DFT results

Compound	Symmetry	System	Theory	Remark	Result
tetragonal Cu2PtZn	P4/mmm, No. 123	(221) slab	r2SCAN	-	workfunction 4.70 eV
Sc8CoZn2	C2/m	-	r2SCAN	-	Wulff-averaged surface energy 1.355 J/m²; surface area fraction of the dominant form on the equilibrium crystal shape 12 %; equilibrium crystal shape (ECS) flatness 1.02; elongation of the equilibrium crystal shape 1.03; sphericity of the equilibrium crystal shape 0.96; E_form (5 nm NP) 0.030 eV per atom
triclinic Ga2O6Sr3	P1, No. 1	-	r2SCAN	-	shear modulus 36 GPa; E-modulus 94 GPa
cubic O12Rb3U4	Im-3m, No. 229	-	a search for hops corrected in HSE06 (with a learned potential, which alone relaxed some or all structures)	here with no correction for the supercell's size	HSE06 hybrid-functional diffusion barrier of oxygen vacancies along the easiest route 0.88 eV
orthorhombic BaInPd	Pbcm, No. 57	(210) slab	r2SCAN	-	workfunction 2.55 eV
tetragonal Ge2LuNi2	I4/mmm, No. 139	(103) slab, ISPIN = 1	r2SCAN	-	specific surface energy 1.18 J/m²
rhombohedral In2SnTe	R3m, No. 160	-	r2SCAN+rVV10	-	total magnetic moment per atom 0.00 μB/atom
trigonal NiO6Os2	P321, No. 150	-	r2SCAN	-	total magnetic moment per atom 0.08 μB/atom
Cu8In7GaSe8S8	C2	-	HSEsol	-	heat of formation -0.62 eV per atom
monoclinic As3Mg2PSi2	C2, No. 5	magnesium-site silver	r2SCAN, against HSE06's band edges	-	acceptor charge transition level referenced to the VBM 0.70 eV; ionisation energy of the defect's deepest level with respect to the closer band edge 0.70 eV; defect luminescence band maximum 1.02 eV; classical carrier capture barrier ΔEb 2.21 eV
triclinic Cu15GeMg8O32	P1, No. 1	-	r2SCAN+U	the magnetic order is undecided	total magnetic moment per atom 0.02 μB/atom
hexagonal Ge6Mn6Tb	P6/mmm, No. 191	-	r2SCAN	-	shear modulus 96 GPa; E-modulus 233 GPa
rhombohedral Al16BiO48Sb15	R3, No. 146	-	optB86b-vdW	-	mass per unit volume 4.74 g cm⁻³; energy above the convex hull of competing phases 16 meV atom⁻¹
rhombohedral InO6SbZn2	R3, No. 146	(2-1-16) slab	r2SCAN	may be polar	specific surface energy 1.47 J/m²
trigonal CuFeGe2Ni	P3m1, No. 156	-	r2SCAN	-	K0 134 GPa
TiMoN2	P63/mmc	(10-13) surface	r2SCAN	-	specific surface energy 1.17 J/m²
monoclinic AsIn3Te3	Cm, No. 8	-	r2SCAN+rVV10	-	atomic volume 33.6 Å³ per atom
tetragonal F4K2Mg	I4/mmm, No. 139	-	HSE06	-	calculated E_gap 8.83 eV
Bi2Fe2Al2O9	Pbam	-	r2SCAN	-	heat of formation -2.08 eV per atom
V2Cr3Si3	Ibam	(101) surface	r2SCAN	-	specific surface energy 2.01 J/m²
orthorhombic P3Re	Pnma, No. 62	(011) slab	r2SCAN	-	specific surface energy 1.26 J/m²
monoclinic PtSi31Ti16	C2, No. 5	-	r2SCAN	-	shear modulus 109 GPa; E-modulus 263 GPa
PrY7Ta24N48	Cm	-	r2SCANh	-	mass per unit volume 10.56 g cm⁻³; energy above the convex hull of competing phases 60 meV atom⁻¹
rhombohedral CuK3S2	R-3c, No. 167	-	HSE06	-	calculated smallest direct gap 3.36 eV; mass per unit volume 2.19 g cm⁻³; energy above the convex hull of competing phases -21 meV atom⁻¹